First-principles data

Experimentally, unstrained TeO2 (P41212) has a refractive index of 2.27 (at 633 nm). Within HSE06 hybrid DFT, α-TeO2 in P41212 (+3% biaxial strain in the (001) plane, other dimensions held) is found to have a threshold energy for strong absorption (10 per micrometer) of 4.567 eV, a 589 nm reflectivity of 12.86 %, a n at 589 nm of 2.118, an extinction coefficient k at 589 nm of 0.000, a n at 193 nm of 1.872 and an extinction coefficient k at 193 nm of 1.207.

Within HSE06 hybrid DFT, SrVSbO6 in P-1, #2 (P-1 order with 33% unlike pairs) is found to have a threshold energy for strong absorption (10 per micrometer) of 4.463 eV, a 589 nm reflectivity of 11.21 %, a n at 589 nm of 2.006, an extinction coefficient k at 589 nm of 0.000, a n at 193 nm of 2.002 and an extinction coefficient k at 193 nm of 0.726.

Within DFT (PBEsol), NpCl3 in P63/m, #176 (+1.5% uniaxial strain along [0001], other dimensions held) is found to have a threshold energy for strong absorption (10 per micrometer) of 3.189 eV, a 589 nm reflectivity of 16.16 %, a n at 589 nm of 2.344, an extinction coefficient k at 589 nm of 0.018, a n at 193 nm of 2.704 and an extinction coefficient k at 193 nm of 0.717.

ZnIn2SnO6 in R3, #146 was studied in r2SCAN meta-GGA, where its threshold energy for strong absorption (10 per micrometer) equals 3.553 eV, its 589 nm reflectivity equals 13.63 %, its n at 589 nm equals 2.170, its extinction coefficient k at 589 nm equals 0.016, its n at 193 nm equals 2.210 and its extinction coefficient k at 193 nm equals 0.769.

Within DFT (PBEsol), Sc3AlIn2F14 in Imm2, #44 is found to have a threshold energy for strong absorption (10 per micrometer) of 4.294 eV, a 589 nm reflectivity of 8.305 %, a n at 589 nm of 1.810, an extinction coefficient k at 589 nm of 0.000, a n at 193 nm of 1.510 and an extinction coefficient k at 193 nm of 0.304.

Within DFT (PBEsol), FrLiHgS2 in I-4m2, #119 (on the lattice of FrLiHgSe2) is found to have a threshold energy for strong absorption (10 per micrometer) of 2.132 eV, a 589 nm reflectivity of 24.24 %, a n at 589 nm of 2.865, an extinction coefficient k at 589 nm of 0.435, a n at 193 nm of 2.140 and an extinction coefficient k at 193 nm of 1.611.

Within DFT (PBEsol), ilmenite-type ZnGeO3 in R-3, #148 (-2.25% biaxial strain in the (11-20) plane, other dimensions held) is found to have a threshold energy for strong absorption (10 per micrometer) of 4.370 eV, a 589 nm reflectivity of 13.19 %, a n at 589 nm of 2.140, an extinction coefficient k at 589 nm of 0.000, a n at 193 nm of 2.439 and an extinction coefficient k at 193 nm of 0.705.

Within HSE06 hybrid DFT, Sr4GeSeCl2 in P2/m, #10 is found to have a threshold energy for strong absorption (10 per micrometer) of 1.568 eV, a 589 nm reflectivity of 22.74 %, a n at 589 nm of 2.525, an extinction coefficient k at 589 nm of 0.804, a n at 193 nm of 1.567 and an extinction coefficient k at 193 nm of 0.982.

argyrodite Li6PO5Cl was studied in DFT (PBEsol), where its threshold energy for strong absorption (10 per micrometer) equals 6.521 eV, its 589 nm reflectivity equals 7.171 %, its n at 589 nm equals 1.731, its extinction coefficient k at 589 nm equals 0.000, its n at 193 nm equals 2.173 and its extinction coefficient k at 193 nm equals 0.135.

Within B3LYP, Rb2AgYF6 in Fm-3m, #225 is found to have a threshold energy for strong absorption (10 per micrometer) of 8.658 eV, a 589 nm reflectivity of 3.343 %, a n at 589 nm of 1.448, an extinction coefficient k at 589 nm of 0.000, a n at 193 nm of 1.550 and an extinction coefficient k at 193 nm of 0.018.

Within r2SCAN meta-GGA, wurtz-stannite Cu2CdSiS4 is found to have a threshold energy for strong absorption (10 per micrometer) of 3.016 eV, a 589 nm reflectivity of 23.30 %, a n at 589 nm of 2.863, an extinction coefficient k at 589 nm of 0.091, a n at 193 nm of 2.162 and an extinction coefficient k at 193 nm of 1.493.

Measurements on CO2 (solid, Pa-3) find a refractive index of 1.41 (at 589 nm). CO2 in R-3m, #166 was studied in DD-PBE0 (remark: doubtful: the result may have an error that comes from the set-up or the analysis), where its threshold energy for strong absorption (10 per micrometer) equals 13.06 eV, its 589 nm reflectivity equals 2.954 %, its n at 589 nm equals 1.415 and its n at 193 nm equals 1.472.

Pb2ZnWO6 in I4/m, #87 was studied in HSE06 hybrid DFT, where its threshold energy for strong absorption (10 per micrometer) equals 3.886 eV, its 589 nm reflectivity equals 19.87 %, its n at 589 nm equals 2.609, its extinction coefficient k at 589 nm equals 0.000, its n at 193 nm equals 2.068 and its extinction coefficient k at 193 nm equals 1.552.

Within B3LYP, GaIn2N3 in Imm2, #44 is found to have a threshold energy for strong absorption (10 per micrometer) of 2.396 eV, a 589 nm reflectivity of 20.32 %, a n at 589 nm of 2.579, an extinction coefficient k at 589 nm of 0.372, a n at 193 nm of 2.465 and an extinction coefficient k at 193 nm of 0.973.

Within r2SCAN+rVV10, SnZnGe2O6 in R3, #146 is found to have a threshold energy for strong absorption (10 per micrometer) of 3.543 eV, a 589 nm reflectivity of 12.19 %, a n at 589 nm of 2.073, an extinction coefficient k at 589 nm of 0.000, a n at 193 nm of 2.016 and an extinction coefficient k at 193 nm of 0.650.

Within HSE06 hybrid DFT, Pd3ZnO6 in Cmmm, #65 (-1.5% uniaxial strain along [010], other dimensions held) is found to have a threshold energy for strong absorption (10 per micrometer) of 2.737 eV, a 589 nm reflectivity of 28.67 %, a n at 589 nm of 3.282, an extinction coefficient k at 589 nm of 0.262, a n at 193 nm of 1.823 and an extinction coefficient k at 193 nm of 1.318.

SrTaNO2 in Pmc21, #26 (+2% uniaxial strain along [010]) was studied in TASK, where its threshold energy for strong absorption (10 per micrometer) equals 3.710 eV, its 589 nm reflectivity equals 17.41 %, its n at 589 nm equals 2.432, its extinction coefficient k at 589 nm equals 0.002, its n at 193 nm equals 2.209 and its extinction coefficient k at 193 nm equals 0.987.

Within HSE06 hybrid DFT, Th4N2As2SO in C222 is found to have a threshold energy for strong absorption (10 per micrometer) of 1.877 eV, a 589 nm reflectivity of 33.15 %, a n at 589 nm of 3.619, an extinction coefficient k at 589 nm of 0.566, a n at 193 nm of 1.766 and an extinction coefficient k at 193 nm of 1.896.

Rb2Ag2SnSe4 in C222 was studied in revTPSS, where its threshold energy for strong absorption (10 per micrometer) equals 2.710 eV, its 589 nm reflectivity equals 20.73 %, its n at 589 nm equals 2.627, its extinction coefficient k at 589 nm equals 0.318, its n at 193 nm equals 1.901 and its extinction coefficient k at 193 nm equals 1.806.

CsIF6 in R-3 was studied in DD-r2SCANH, where its threshold energy for strong absorption (10 per micrometer) equals 7.815 eV, its 589 nm reflectivity equals 4.468 %, its n at 589 nm equals 1.536, its extinction coefficient k at 589 nm equals 0.000, its n at 193 nm equals 1.746 and its extinction coefficient k at 193 nm equals 0.000.

Within HSE06 hybrid DFT, NaGaPH in P63mc is found to have a threshold energy for strong absorption (10 per micrometer) of 3.654 eV, a 589 nm reflectivity of 20.14 %, a n at 589 nm of 2.628, an extinction coefficient k at 589 nm of 0.000, a n at 193 nm of 1.891 and an extinction coefficient k at 193 nm of 1.824.

Within HSE06 hybrid DFT, Rb2Na2Ag2SbP in Pm is found to have a threshold energy for strong absorption (10 per micrometer) of 1.945 eV, a 589 nm reflectivity of 33.27 %, a n at 589 nm of 3.574, an extinction coefficient k at 589 nm of 0.708, a n at 193 nm of 0.863 and an extinction coefficient k at 193 nm of 1.484.

Measurements on unstrained TiO2 (anatase, I41/amd) find a refractive index of 2.55 (in air). anatase TiO2 in I41/amd, #141 (-1.5% uniaxial strain along [100], other dimensions held) was studied in HSE06 hybrid DFT, where its threshold energy for strong absorption (10 per micrometer) equals 4.285 eV, its n at 589 nm equals 2.260, its extinction coefficient k at 589 nm equals 0.000 and its n at 193 nm equals 2.132.

As measured, ZnO (P63mc) has a refractive index of 2.01 (approximate). ZnO in P3m1 was studied in r2SCAN meta-GGA, where its threshold energy for strong absorption (10 per micrometer) equals 3.049 eV, its 589 nm reflectivity equals 12.51 %, its n at 589 nm equals 2.038, its extinction coefficient k at 589 nm equals 0.297, its n at 193 nm equals 2.011 and its extinction coefficient k at 193 nm equals 0.402.

Sr5Ge3O8 in I4mm, #107 was studied in DFT (PBEsol), where its threshold energy for strong absorption (10 per micrometer) equals 2.001 eV, its 589 nm reflectivity equals 28.71 %, its n at 589 nm equals 3.146, its extinction coefficient k at 589 nm equals 0.679, its n at 193 nm equals 2.119 and its extinction coefficient k at 193 nm equals 1.027.

Within rSCAN, Cs4Sn2Cl4IBr3 in Amm2, #38 (remark: doubtful: the k-mesh, or the interpolation on it, may be too coarse) is found to have a threshold energy for strong absorption (10 per micrometer) of 2.084 eV, a 589 nm reflectivity of 18.84 %, a n at 589 nm of 2.404 and an extinction coefficient k at 589 nm of 0.511.

SrMgSn2Se4 in Cmmm, #65 was studied in LAK, where its threshold energy for strong absorption (10 per micrometer) equals 1.187 eV, its 589 nm reflectivity equals 44.02 %, its n at 589 nm equals 3.968, its extinction coefficient k at 589 nm equals 1.916, its n at 193 nm equals 1.469 and its extinction coefficient k at 193 nm equals 1.714.

When unstrained SrO (Fm-3m) is measured, the refractive index is 1.87 (at 589.3 nm, 293 K). SrO in P63/mmc, #194 (-2% biaxial strain in the (11-20) plane) was studied in HSE06 hybrid DFT, where its threshold energy for strong absorption (10 per micrometer) equals 5.420 eV, its 589 nm reflectivity equals 9.076 %, its n at 589 nm equals 1.862, its extinction coefficient k at 589 nm equals 0.000, its n at 193 nm equals 2.246 and its extinction coefficient k at 193 nm equals 0.315.

RbAlS2 in Immm, #71 was studied in r2SCAN0, where its threshold energy for strong absorption (10 per micrometer) equals 6.214 eV, its 589 nm reflectivity equals 8.801 %, its n at 589 nm equals 1.844, its extinction coefficient k at 589 nm equals 0.000, its n at 193 nm equals 2.508 and its extinction coefficient k at 193 nm equals 0.217.

Yb4Sb2O in I4/mmm, #139 was studied in r2SCAN meta-GGA, where its threshold energy for strong absorption (10 per micrometer) equals 1.956 eV, its 589 nm reflectivity equals 31.57 %, its n at 589 nm equals 3.432, its extinction coefficient k at 589 nm equals 0.648, its n at 193 nm equals 1.437 and its extinction coefficient k at 193 nm equals 1.841.

Ca2TeSe2 in I4/mmm, #139 was studied in DFT-LDA, where its threshold energy for strong absorption (10 per micrometer) equals 1.775 eV, its 589 nm reflectivity equals 35.00 %, its n at 589 nm equals 3.751, its extinction coefficient k at 589 nm equals 0.714, its n at 193 nm equals 1.504 and its extinction coefficient k at 193 nm equals 1.827.

Within HSE03, InSiTe3 in P-31m (+4.5% shear strain between [11-20] and [1-100]) is found to have a threshold energy for strong absorption (10 per micrometer) of 1.711 eV, a 589 nm reflectivity of 36.07 %, a n at 589 nm of 3.793, an extinction coefficient k at 589 nm of 0.871, a n at 193 nm of 1.577 and an extinction coefficient k at 193 nm of 2.631.